First-principles data

Y9In3N2 [P-3m1] / r2SCAN / unit-cell parameter a: 6.841 angstrom / unit-cell edge length c: 8.396 angstrom
VRuCoGa [P4mm] / PBEsol / polycrystalline P-wave velocity: 5.858 km/s / polycrystalline transverse sound velocity: 2.947 km/s / Debye temperature from elastic wave velocities: 424.9 K
Bi3O4Br [P4/mmm] / HSE06 / calculated largest gap near EF: 2.015 eV / calculated ε(lowest unoccupied) − ε(highest occupied): 2.015 eV
Ga2B5N6P [R3m] / r2SCAN / density of states within about 0.4 eV of the Fermi energy: 0.032 states/eV per atom
GaGeSb [P-3m1], Si_Ge defect, 1 in 8 / PET-OMat-S (machine-learned potential) / substitution energy: 0.25 eV
BaAu2GaSi [P4/nmm], neutral Si vacancy, 30-atom cell / HSE06 / density of states within about 0.4 eV of the Fermi energy: 0.359 states/eV per atom
Rb2TeO2F4 [I4/m], Sr_Rb defect, 1 in 8 / HSE06 / calculated largest gap near EF: 4.741 eV / calculated ε(lowest unoccupied) − ε(highest occupied): 0.000 eV
Sc2GeTe4 [I-4m2], (100) face, 5.8 Å film / r2SCAN / average nearest-neighbour interatomic distance: 2.777 angstrom / vertical distance between the film's topmost and bottommost nuclei: 3.770 angstrom / minimum interatomic distance: 2.733 angstrom
TlAu3O6 [C2/m], sheet, 1 layer / GW (G₀W₀@r2SCAN) / calculated minimum direct energy gap: 4.132 eV
Mn2ReCdGe2 [Cccm] / PBEsol / formation energy per atom: 0.19 eV per atom
Ca6HfSe6S2 [I4/mmm] / PBEsol / direction-averaged hole mass mh (harmonic mean): 0.505 m0 / Hill shear modulus: 31.36 GPa / VRH-averaged elastic modulus E: 77.11 GPa / highest zone-center phonon frequency of the computed cell: 274.6 1/cm / E_mix (ref. Ca6HfS8 and Ca6HfSe8, both Fm-3m): 8.304 meV/atom / Poisson's ratio νH in the Hill approximation: 0.230
FeCoAl2 [Fm-3m], (110) surface, 8.0 Å film / r2SCAN (remark: doubtful) / work function φ: 4.67 eV